DFT results

an isolated slab with 6 metal-atom layers built from bulk ferroelectric Pca21 ZrO2 in the (001) orientation (polar axis c, with 1 HCl taken up on each face per 27 Å² cell, faces named by its polarization as cut) was studied in r²SCAN on r²SCAN+rVV10 geometries (remark: not checked against measurements; the film left that phase as it relaxed, and what it became depends on the search; rough, as the bare film leaves this phase), where its ΔE per adsorbed HCl with respect to the clean film (negative when adsorption is favored) equals -1.642 eV. Within one-shot HSE06 on r²SCAN+rVV10 orbitals and geometries, an isolated slab with 6 metal-atom layers built from bulk ferroelectric Pca21 HfO2 in the (001) orientation (polar axis c, with 1 × (NH2⁻ added on the positive face and H⁺ added on the negative face) per 26 Å² cell) (remark: not checked against measurements; rough, as the bare film leaves this phase) is found to have a reaction energy relative to the bare film per pair of charges added to the surfaces, with uptake of NH3 (negative if favorable) of 0.145 eV. Within r²SCAN+rVV10, an isolated slab with 8 metal-atom layers built from bulk ferroelectric Pca21 Hf0.5Zr0.5O2 in the (101) orientation (polar axis c, Hf and Zr in alternate planes, with 1 H2O taken up on each face per 37 Å² cell) (remark: this method missed its lab check; includes the effect of the field from its faces' net charge; it may have no barrier to the lower form; only metastable) is found to have a ΔE per adsorbed H2O with respect to the clean film (negative when adsorption is favored) of -2.442 eV.